Calculated properties

formula; space group; system; theory; remark; result
Mg2CdZnO4; P1; neutral V(O) center (site 6 of 8), 32 atoms per supercell; DFT-LDA; -; calculated electronic gap between occupied and empty levels 0.174 eV
HfZrS3Se; P3m1; As(S) center (site 1 of 3), 1 in every 12 substituted; DFT (PBE); -; calculated electronic gap between occupied and empty levels 0.000 eV
Al4P2AsSb; R3m; neutral P(Al) center (next to 1 As and 3 Sb), 32 atoms per supercell; PBEsol+D3; -; calculated electronic gap between occupied and empty levels 0.000 eV
HfZrGeSnO8; I-4; neutral H(i) center, 24 atoms per supercell; HSE06@PBE; -; "calculated electronic gap between occupied and empty levels 2.471 eV; total magnetic moment per cell 1 μB; largest local magnetic moment (spin contribution) 0.208 μB"
BiSb3Se3Te3; Cm; Br substituting for Se (next to 6 Sb), 1 in 9; HSEsol; -; calculated electronic gap between occupied and empty levels 0.000 eV
MgCdZnO3; P3m1; Bi substituting for Mg, under -1% of biaxial strain in the (0001) plane, 1 in 4; PBE+D3; -; calculated electronic gap between occupied and empty levels 0.000 eV
InGaSeTe; P3m1; -; vdW-DF-C09; -; calculated electronic gap between occupied and empty levels 0.049 eV
YSc3AlN5; Cm; -; DFT-LDA; -; calculated electronic gap between occupied and empty levels 0.142 eV
In4TeSe2S; P3m1; neutral S(Te) center, 32 atoms per supercell; DFT-LDA; -; calculated electronic gap between occupied and empty levels 0.185 eV
AlAs; Pa-3; neutral V(As) center, 32 atoms per supercell; PBE0; -; "calculated electronic gap between occupied and empty levels 0.000 eV; largest local magnetic moment (spin contribution) 0.056 μB"
Pd3Pb2S2; R-3m; neutral Pd(Pb) center (6-fold site), 28 atoms per supercell; DFT (PBE); -; calculated electronic gap between occupied and empty levels 0.000 eV
Mo4S3Se4Te; P3m1; neutral Mo vacancy (site 2 of 4), 48-atom cell; optB88-vdW; doubtful: the moment doesn't fit the electron count, so bands are partly filled on this k-mesh; calculated electronic gap between occupied and empty levels 0.000 eV
rock salt SnSe; Fm-3m; -; DFT (PBE); -; calculated electronic gap between occupied and empty levels 0.000 eV
YCuZnP2; P3m1; neutral V(P) center (next to 1 Cu and 3 Zn), 30 atoms per supercell; DFT-LDA; -; calculated electronic gap between occupied and empty levels 0.000 eV
In4Ga4As7Sb; Amm2; neutral V(As) center (site 3 of 5), 32 atoms per supercell; PBEsol+D3(BJ); -; calculated electronic gap between occupied and empty levels 0.000 eV
NbP; Fdd2; +0.75% biaxial strain in the (110) plane; DFT (PBEsol); -; calculated electronic gap between occupied and empty levels 0.000 eV
ordered Sn0.1Ge0.1Si0.8; R3m; neutral Cu(i) center, 30 atoms per supercell; GFN1-xTB (tight binding); -; calculated electronic gap between occupied and empty levels 0.000 eV
SnP2O6; R3; Si substituting for P (site 1 of 2), 25% Si; HSE06@PBE; -; "calculated electronic gap between occupied and empty levels 1.533 eV; total magnetic moment per cell 0.999 μB; largest local magnetic moment (spin contribution) 0.147 μB"
Si5C3; P-43m; neutral Si(C) center, 32 atoms per supercell; HSE06 hybrid DFT; -; calculated electronic gap between occupied and empty levels 0.000 eV
Sn3PbTe4; Pm-3m; -; r2SCAN meta-GGA; -; calculated electronic gap between occupied and empty levels 0.174 eV
alpha-GeTe; R3m; neutral Te(Ge) center, 32 atoms per supercell; DFT (PBE); doubtful; calculated electronic gap between occupied and empty levels 0.000 eV
In3PSb2; Cm; neutral P-on-Sb antisite, 30-atom cell; r2SCAN meta-GGA; -; calculated electronic gap between occupied and empty levels 0.035 eV
Ca2SnP2Cl2; Pm; Si substituting for P (site 2 of 4), 12.5% Si; HSE06 hybrid DFT; doubtful: a missing or small moment may come from starting with too little spin, or none; "calculated electronic gap between occupied and empty levels 0.000 eV; total magnetic moment per cell 0.000 μB; largest local magnetic moment (spin contribution) 0.000 μB"
ordered Ge0.5Si2.5N4; Pm; neutral Si(i) center, 28 atoms per supercell; B3LYP; -; calculated electronic gap between occupied and empty levels 2.316 eV